Simulation summary

We ran DFT-PBE on calcium carbonate (P21/m) and found that its magnetic moment per atom is 0.00 Bohr magnetons per atom.